Formula	Symmetry	Method	Remark	Result	measured
ZrWAl6	P4/mmm	SevenNet-l3i5 (machine-learned potential)	without LO-TO splitting	maximum zone-center phonon frequency (no LO-TO splitting) 346 1/cm	-
rutile germanium oxide	-	GGA-PBEsol	-	incompressibility 231 GPa	bulk modulus = 265 GPa (rutile)
TaV₃	Fm3̄m	GGA-PBEsol	-	incompressibility 196 GPa	-
NaCl-type scandium monoselenide	-	r²SCAN	-	N(E) within ~0.2 eV of E_F 0.602 states/eV per atom; Fermi velocity averaged over the Fermi surface 6.650 10⁵ m/s; modulus of rigidity (Hill average) 44.82 GPa; E_VRH 115.0 GPa; elastic stiffness constant C11 210.8 GPa; elastic stiffness constant C12 27.29 GPa	-